Simulation summary

When SrCa3Zn4O8 [Pm] is calculated with DFT-PBEsol, the formation enthalpy is -2.22 eV per atom.
We ran DFT-PBEsol on Ta replacing Ge (Ta<sub>Ge</sub>) in GeCu<sub>2</sub>O<sub>4</sub> [Fddd] (1 in 4) (remark: not the ground state) and found that its theoretical gap between the highest occupied and lowest unoccupied levels is 0.000 eV.